Computed values

Crystal & Symmetry & Functional & Electron density of states mass [m_e] & Effective density of conduction states at 300 K [per cm³] & Distance to the next conduction band [eV] & Hole mass [m_e] & Hole density of states mass [m_e] & Effective density of valence states at 300 K [per cm³] \\
\hline
Rb$_{2}$AuBr & Cmcm & r2SCAN+rVV10 & 1.2 & 3.2e+19 & 1.54 & 0.93 & 1.6 & 5.1e+19 \\